Simulation summary

We ran DD-PBE0 on chlorine incorporated in place of oxygen in an amorphous oxide of In, Ga and Zn in the atomic ratio 3:1:1 (at an O site with original In–O bond lengths of 2.06, 2.06 and 2.17 Å, EF at the CBM, referenced to ½Cl2 and ½O2) (remark: a learned potential made the glass; not checked against measurements; one site in one model) and found that its defect formation energy, q = +1 is 1.23 eV.